- *SiHCl2 → *SiHCl + *Cl on NbSi2(10-12) (Si-terminated): harmonic transition-state theory on RPBE//rev-vdW-DF2 log10 k_fwd (s⁻¹) at 200 °C 10.0, log10 k_fwd (s⁻¹) at 300 °C 10.4, log10 k_fwd (s⁻¹) at 400 °C 10.7, log₁₀(k_−1/s⁻¹), reverse step, per site with θ = 1 for each reacting adsorbate, T = 300 °C 4.8
- amorphous oxide with a metal composition of In:Ga:Zn = 3:1:2, O atom (neighbours Ga at 1.86 Å (which has 3 O), Zn at 1.89 Å (4 O), In at 2.12 Å (5 O); 2.38 Å from the defect) at an O vacancy holding one H (charge -1; as H on metal; the missing O was bonded to 2 In and 1 Ga; nearest metals In at 2.0 Å, In at 2.3 Å, Ga at 2.4 Å, Ga at 3.0 Å and Zn at 3.5 Å): LAK on r2SCAN geometries (remark: such values missed their lab check; a learned potential made the glass; metals trap two of the electrons, and in HSE06 such forms are almost never as stable as charge +1) NQCC C_Q for ¹⁷O 3.83 MHz, η (EFG) 0.24
- gaseous AlMe(NH2)2, name: diamido(methyl)aluminium: r2SCAN-D4//ωB97X-D3(BJ) (remark: not checked against measurements) adiabatic ionization energy 8.57 eV
- Si(001)-(2×1):H at an in-plane strain of −1.5%, reaction SiH4(g) + H* → SiH3* + H2(g) (exchange with a surface group; the molecule's Si atom gives one of its own H atoms to the leaving group, and takes the surface's) at a surface Si atom, 2.29 nm² cell: ωB97M-V//r2SCAN+rVV10 with a CCSD(T) cluster correction (remark: not checked against measurements) E_ads of the unreacted molecule (negative = bound) -0.24 eV, E_rxn (separated products vs. separated reactants) -0.14 eV, energy of the adsorbed products relative to the separated reactants, before desorption -0.19 eV, energy of desorption of the gaseous product 0.05 eV
- alpha-aluminum fluoride, Co_i center: r2SCAN with HSE06 band edges (remark: a lower state may be missing; an unsure finite-size correction) E_ZPL (electron capture, initial charge +2) 5.27 eV, lattice reorganization energy λ (e⁻ capture, initial q = +2) 1.51 eV, mean energy of the phonons coupled to electron capture by a center of charge +2 68 meV, lower-bound estimate of the Huang–Rhys parameter S for electron trapping in charge state +2 22.1, classical barrier for nonradiative electron capture in the +2 charge state 2.34 eV, PL band width W(300 K) for electron capture by the +2 state 0.81 eV
- phosphosilicate glass (PSG) with P:Si = 1:8 (Si32P4O74 model), one NH3 molecule, at one cell's bottleneck, in a ring of 11 Si, 1 P and 12 O atoms, centred 1.79 Å from the nearest atom of the undisturbed glass, closest contact N to Si 1.94 Å, at the transition state: r2SCAN+rVV10 (remark: the glass is a bond-switching model) harmonic wavenumber ν̃ of the highest-frequency guest mode in a rigid glass matrix 3500 cm⁻¹, guest harm. vib. freq. (2nd highest, glass fixed) 3470 cm⁻¹, rigid-host harmonic frequency ω of guest mode 3 (in descending order of frequency) 3390 cm⁻¹, 4th highest harmonic vibrational wavenumber of the guest in the rigid glass 1640 cm⁻¹, 5th highest harmonic vibrational wavenumber of the guest in the rigid glass 1610 cm⁻¹, 6th highest harmonic vibrational wavenumber of the guest in the rigid glass 1350 cm⁻¹
- gaseous InF2, name: indium difluoride: ωB97X-D3(BJ) Hirshfeld charge on In 0.71 e, Hirshfeld charge per F atom -0.35 e, integrated spin density on the In atom (Hirshfeld partitioning) 0.76, Hirshfeld spin on each F 0.12
- an extra Cu atom in amorphous Si3N4, mean over cells' lowest sites: DFT (r2SCAN) (remark: not checked against measurements; a learned potential made the glass; the guest binds to a flaw of the glass in some cells; a charge between them is left out, as it didn't stay on the guest) trap level Et − Ev (+/-) 1.92 eV
- interstitial S at the asymmetric 52.2° grain boundary (3 -4 0)/(2 -11 10) (Σ75) in fcc Cu, site ranked 21 of 62 from the most stable by a learned potential, 1.04 solute atoms per nm²: DFT (PBEsol) (remark: not checked against measurements; the solute changed the boundary's structure) ΔE_seg (reference: solute at its most stable site in bulk Cu, negative = favourable) -0.48 eV
- an isolated pair of neutral V and W atoms, lowest electronic state found, spin-unrestricted: scalar-relativistic MP2 (remark: less sure, as one determinant describes the pair poorly; unlike r2SCAN's) net number of unpaired spins at a separation of 2 Å 5
- isolated Ir atom on TiN(111) capped with a complete layer of O on the lattice sites of the next N layer: r2SCAN+rVV10 (remark: this method missed its lab check on metal adatoms; an idealized termination; one such structure, met by chance) adsorption energy referenced to the free atom, for the incorporated or reconstructed state -2.928 eV
- adsorbed HCl on tetragonal MoSi2(112) (Si termination, 9.7 F/nm² preadsorbed), 1.24 nm² cell: rev-vdW-DF2 (remark: the surface itself rearranges; may include a further rebuilding of the surface) length of the Cl–H bond in the adsorbed state 1.30 Å